Computed values

## tetragonal ordered Mg0.5Zn0.5O in #123, +1.2% (001) biaxial strain
PW91 results
volume: 10.0 Å³/atom

## hexagonal SrGa2 in #191
DFT-PBE results
calculated band gap: 0.00 eV

## H-phase Ti2AlN
DFT (r2SCAN) results
resistivity from phonons at 300 K (in the basal plane): 16.16 μΩ cm
resistivity from phonons at 300 K (along c): 24.27 μΩ cm
electron-phonon coupling constant λ: 0.282
electrons' mean free path at 300 K: 8.197 nm
measured: resistivity 25 μΩ cm (300 K, residual resistivity ratio 8.6), resistivity 25 μΩ cm (ceramic)

## hexagonal TaW2N3 in #189
WC results
remark: doubtful
density of states within about 0.2 eV of the Fermi level: 0.463 states/eV per atom